First-principles data

Calculations on HfTa9Nb2C6 (Cm) with r²SCAN yield a bulk modulus B of 266 GPa.
With r2SCAN+rVV10, we obtain for CsCu2NbTe4 (C2) an E$_f$ of -0.6 eV atom⁻¹.
With r2SCAN+rVV10, we obtain for Sc$_2$Te$_2$Se (R$\bar{3}$m, No. 166) a calculated minimum direct energy gap of 1.28 eV.
Calculations on kusachiite (Bi$_2$CuO$_4$) with Boltzmann equation in r2SCAN+U yield a coherence fraction κ$_C$/κ$_L$ at room temperature (r2SCAN+U, BTE) of 7.00 % and a r2SCAN+U BTE mode-averaged phonon linewidth normalized by frequency at room temperature of 2.50 %.
Calculations on Mg$_2$WO$_5$ (Cmcm, No. 63) with r²SCAN yield a magnetization M of 0.0 μB per atom.
With r²SCAN, we obtain for a (131) slab of Hf$_2$Zr$_2$CuAu (Cmmm, No. 65) a specific surface energy of 1.7 J/m^2.
With G₀W₀@r2SCAN (with r2SCAN's spin-orbit coupling added), we obtain for CdTe (R3m, No. 160) a calculated smallest direct gap from G0W0 with spin-orbit coupling of 1.64 eV and a calculated E$_g$,dir − E$_g$ (G0W0+SOC) of 0.00 eV.
Calculations on LiGa$_3$ (P4$_2$/mnm, No. 136) with r²SCAN yield a ratio of the two largest principal plasma energies (smaller/larger) of 0.99, an integrated solar absorptance A$_{sol}$ of an optically flat surface of 16 %, a visible light transmittance of a film 10 nm thick of 14 %, a Q$_{LSP}$ (−ε′/ε″) at 532 nm of 1.49, a reflectivity R(λ = 532 nm) of 81 % and an absolute reflectance anisotropy between polarizations at 532 nm of 8 points.
Calculations on SrLaY$_3$Ge$_3$O$_{13}$ (P6$_3$, No. 173) (temperature: 300) with Boltzmann equation in PET-MAD, on a structure that the potential relaxed and DFT didn't yield a mean phonon thermal conductivity κ$_{ph}$ at room temperature from the Peierls-Boltzmann equation with a learned interatomic potential of 1.62 W m⁻¹ K⁻¹, a lattice contribution to the thermal conductivity at room temperature, maximum over all directions (Boltzmann transport, machine-learnt potential) of 2.15 W m⁻¹ K⁻¹, a lattice thermal conductivity along the least conductive direction at room temperature (BTE, machine-learned potential) of 1.35 W m⁻¹ K⁻¹, a κ$_L$,max/κ$_L$,min at room temperature (MLIP, BTE) of 1.59, an isotopically pure mean κ$_L$ at room temperature (MLIP, BTE) of 1.62 W m⁻¹ K⁻¹ and a mean relative phonon linewidth at room temperature (BTE, machine-learning potential) of 3.17 %.
With r²SCAN, we obtain for AlTa2O6 (P42/mnm) a magnetization M of 0.0 μB per atom.
With r2SCAN+rVV10, we obtain for a (31$\bar{2}$) slab of Sc$_4$Te$_4$Se (C2/m, No. 12) a WF of 3.8 eV.
Calculations on Ga$_8$Sn$_3$Te$_{17}$ (Pm, No. 6) with r2SCAN+rVV10 yield a mean atomic volume of 32 Å3/atom.
Calculations on Li$_6$BeO$_4$ (P6$_3$mc, No. 186) with r²SCAN yield a mean atomic volume of 8 Å3/atom.
With PBEsol, with the gap widened to HSE06's, we obtain for WS$_2$ (P6$_3$/mmc, No. 194) (carriers: holes) an ion-clamped dielectric constant (E$_g$ increased to the HSE06 value) of 10.8 and a static relative permittivity ε$_r$ with the bandgap opened to match HSE06 of 10.8.
Calculations on MgCdTe2 (P-4m2) with HSEsol yield a calculated band gap E$_g$ of 2.3 eV.
Calculations on Hf$_2$TiNbN$_4$ (P4/mmm, No. 123) with r²SCAN yield a density ρ of 10.50 g/cm3, a cohesive energy per atom of 7.07 eV atom⁻¹ and an electronic DOS g(E$_F$) of 0.379 per eV per atom.
Calculations on PaNbO$_5$ (Pbcm, No. 57) (element: O) with r2SCAN, harmonic yield a lowest Γ-point optical phonon frequency (r2SCAN, negative if imaginary) of 49 cm^-1, a r2SCAN maximum zone-center phonon frequency without the nonanalytic correction of 849 cm^-1, a minimum r2SCAN phonon frequency at cell-doubling zone-boundary points (negative if imaginary) of 29 cm^-1, a softest unstable phonon frequency calculated with the r2SCAN functional (negative, or 0 if there is none) of 0 cm^-1, an upper limit of the r2SCAN phonon spectrum of 961 cm^-1 and an avg. phonon freq. (DFT, r2SCAN) of 338 cm^-1.
Calculations on Li$_2$BiSbS$_4$ (R$\bar{3}$m, No. 166) with a learned potential, harmonic, on a structure that the potential relaxed and DFT didn't yield a lowest Γ-point optical phonon frequency from a machine-learned potential (negative if imaginary) of -84 cm^-1, a maximum phonon frequency at Γ from a machine-learned interatomic potential (no NAC) of 340 cm^-1, a minimum phonon frequency over cell-doubling q-points with a machine-learned interatomic potential (negative values denote imaginary frequencies) of -87 cm^-1, a most negative phonon frequency (MLIP, 0 if no imaginary modes) of -87 cm^-1 and an upper limit of the phonon spectrum predicted by an ML potential of 340 cm^-1.
Calculations on MoO3 (R3) with r2SCAN+rVV10 yield a magnetization M of 0.0 μB per atom.
Calculations on NbTe$_3$I (C2/c, No. 15) (temperature: 600, bands: hse06, doping: 19) with r2SCAN's bands fitted to HSE06's (with spin-orbit coupling) yield a signed HSE06+SOC energy gap of the underlying bands (negative = overlap) of 0.97 eV.
Calculations on TlBa2Cd2V3O12 (I41/acd) with HSE06 yield a calculated minimum direct energy gap of 3.81 eV and a calculated fundamental gap including spin–orbit effects of 3.79 eV.
With AMSET without the carriers' screening of phonons (r2SCAN's bands fitted to HSE06's, with spin-orbit coupling), we obtain for ordered AgIn$_{0.5}$Al$_{0.5}$Te$_2$ (I$\bar{4}$, No. 82) a thermoelectric power from AMSET for 10¹⁹ electrons/cm³ at 600 K of -148 uV/K, a polar optical phonon scattering rate of electrons in the pure crystal at 600 K of 37.5 per ps, a ratio of POP to total scattering rate for electrons in the pristine crystal at T = 600 K of 92 % and an electrical conductivity at an electron concentration of 10¹⁹ cm⁻³ and 600 K (AMSET) of 273 S/cm.
Calculations on a (100) slab of TcBe$_3$ (Pm$\bar{3}$m, No. 221) with r²SCAN yield a specific surface energy of 2.6 J/m^2.
With r²SCAN, we obtain for Ca$_2$BeN$_2$ (I4/mmm, No. 139) a calculated minimum direct energy gap of 1.54 eV.